Formula & Space group & System & Method & Remark & Surface energy per unit area [J/m2] \\
\hline
O4 W1 Zn2 & C2/c, No. 15 & (001) surface plane, film 10.8 angstroms in thickness & HSE06 hybrid DFT & doubtful: this method may have relaxed the cell to another structure than the given one & 0.7 \\
Nb1 O4 Zr1 & C2/m, No. 12 & (001) surface plane, film 19.2 angstroms in thickness & MACE-MPA-0 (machine-learned potential) & - & 0.5 \\